{"formula": "thermal ALD of ScSi on Sc/Si-terminated ScSi(010) (axes c < a < b) from Sc(acac)3, then Si3H8", "case": "doses: 10 Pa for 2 s then 100 Pa for 10 s, with 5 s purges, acac: acetylacetonate", "xc": "a mean-field microkinetic model on RPBE//rev-vdW-DF2 (worse than guessing on published processes)", "remark": "this model missed its lab check; the model has no silicide that is richer in Si; the precursor already loosens a ligand as it lands; the model has no sink for the precursor's carbon, so any that stays limits growth; no growth of ScSi, with solid C favoured; that may be false, as this functional puts deposition too far uphill", "net number of Sc atoms deposited per unit area per cycle at 300 °C [atoms/nm²]": 0.00}